Calculated properties

compound	case	method	remark	result
amorphous InGaZnO4 of low density (4.75 g/cm³)	O atom (of a hydroxyl; neighbours In at 2.12 Å (which has 5 O), In at 2.40 Å (5 O); H at 0.979 Å; 0.98 Å from the defect) at interstitial H (charge +1; as a hydroxyl; nearest metals In at 2.6 Å, In at 2.6 Å, In at 3.0 Å, Ga at 3.0 Å and Zn at 3.3 Å), 1 eV broadening, energy scale calibrated to ZnO's measured peak	r2SCAN with half a core hole	such values missed their lab check; a learned potential made the glass	O K-edge onset energy (σ = 0.25 Mb) 532.83 eV; E_centroid (O K-edge XAS, 528–548 eV) 539.53 eV; energy of the 1st of 2 peaks in the oxygen K-edge X-ray absorption spectrum 534.8 eV; position of the 2nd of 2 oxygen K-edge absorption peaks 539.1 eV
SiO₂(101) surface in the α-cristobalite phase with a silanol number of 4.9 OH/nm² (single silanols)	etch step (*O)3Si(OH) + H2O(g) → (*O)2Si(OH)2 + *OH (H2O breaking the Si-O back bond, with a neighbouring group of the surface as the proton's relay), lateral cell size: 1.63 nm²	transition-state theory on HSE06-D3(BJ)//r2SCAN+rVV10	r2SCAN+rVV10 missed its lab check on barriers; a higher saddle may lie on the way; a lower path may exist	log₁₀[r(1 Torr, 250 °C)/s⁻¹] for reaction from the gas phase (r per free site) -15.4; log₁₀[r(1 Torr, 600 °C)/s⁻¹] for reaction from the gas phase (r per free site) -8.8; base-10 logarithm of the first-order rate constant in s⁻¹ for reaction of the adsorbed reactant at 25 °C -28.0; base-10 logarithm of the first-order rate constant in s⁻¹ for reaction of the adsorbed reactant at 250 °C -10.9; base-10 logarithm of the first-order rate constant in s⁻¹ for reaction of the adsorbed reactant at 600 °C -1.9